DFT results

Formula, Case, Method, Remark, Optical permittivity along a, Optical permittivity along b, Optical permittivity along c
rutile TiO2 with 1 Mg for Ti and 2 interstitial H in 16 formula units, "lowest arrangement found, stress-free, space group P1, the ideal rutile cell's axes a ≤ b", DFT (PBEsol), the same calculation in PBEsol on the r2SCAN+rVV10 structure missed its lab check; the rutile cell can't hold a distortion that may lower it, 6.57, 6.65, 7.93